## ferroelectric orthorhombic hafnium oxide, La dopant on a Hf site
HSE06 hybrid DFT results
displacement of La from the lattice site in charge state +1: 0.19 Å